[r²SCAN] Na2SbScTe4 (P2/m, no. 10), Ti_Sb defect, 1 out of 4: net spin moment of the cell = 1 μB, largest spin moment on one atom = 0.977 μB
[r2SCAN+D3(BJ)-ATM] Zn2Sn2NAs3 (C2), Si substituting for As (site 1 of 2), 1 in 12: net spin moment of the cell = 0.964 μB, largest spin moment on one atom = 0.237 μB
[r2SCAN+rVV10] Hf2S3Se3Sn (P3m1, no. 156), In_Sn defect, 1 out of 4 (remark: doubtful): net spin moment of the cell = 0.372 μB, largest spin moment on one atom = 0.056 μB
[rev-vdW-DF2] Al2Ga3N4P (Cm, no. 8), Hg_Al defect (site 1 of 2), 1 out of 6 (remark: doubtful): net spin moment of the cell = 0.112 μB, largest spin moment on one atom = 0.017 μB
[r²SCAN] CN2O2Y2 (P-3m1, no. 164), Se_N defect, 1 out of 18: net spin moment of the cell = 1 μB, largest spin moment on one atom = 0.189 μB
[TASK] As5ITe7 (P1, no. 1), I_Te^0 defect (site 3 of 7), periodic cell with 26 atoms (remark: doubtful): net spin moment of the cell = 1.014 μB, largest spin moment on one atom = 0.223 μB
[r2SCAN+D4] Li2CuO2 (C2/m), Se substituting for O, 1 in 12: net spin moment of the cell = 6 μB, largest spin moment on one atom = 0.644 μB
[r²SCAN] La3MoO6 (R-3, no. 148), Cu_i^0 defect, periodic cell with 40 atoms (remark: not the ground state; doubtful: two programs disagree under PBEsol): net spin moment of the cell = 11 μB
[r2SCAN+rVV10] chalcopyrite BCuSe2 (I-42d, no. 122), Cl_Se defect, 1 out of 16 (remark: doubtful): net spin moment of the cell = 0.333 μB, largest spin moment on one atom = 0.061 μB
[GGA-PBEsol] beta-manganese tetraborate, Sn_B defect (site 1 of 2), 1 out of 16: net spin moment of the cell = 19 μB, largest spin moment on one atom = 4.476 μB
[r2SCAN+rVV10] magnesium orthosilicate (Fd-3m, no. 227), Cd_Si defect, dopant: Cd, 25%: net spin moment of the cell = 2 μB, largest spin moment on one atom = 0.424 μB
[M06-SX] Ga8Te3Se4S (P1), As substituting for Se (site 3 of 4), 1 in 8 (remark: doubtful): net spin moment of the cell = 0.500 μB, largest spin moment on one atom = 0.103 μB